Computed values

We ran DLPNO-CCSD(T)/CBS//B3LYP-D4 plus ωB97M-V/SMD solvation on the aqueous cleavage of the Si-O bond of Si(OH)2F-OH by F⁻ with NH4⁺ (3 further explicit waters, etchant at 1 mol/L, its parts already together, associative path) (remark: this method missed its lab check; a structure keeps a stray imaginary mode) and found that its Gibbs energy of the second intermediate relative to the separated reactants (adduct, 25 °C) is 41.3 kJ/mol.